Simulation summary

crystal  space group  functional  optical reflectivity R at 450 nm [%]  optical reflectivity R at 550 nm [%]  optical reflectivity R at 633 nm [%]  optical reflectivity R at 650 nm [%]
Ru3B  Cmcm  r²SCAN  64  65  68  69
Ca₂Pd₂Sn  C2/c  r²SCAN  49  56  60  60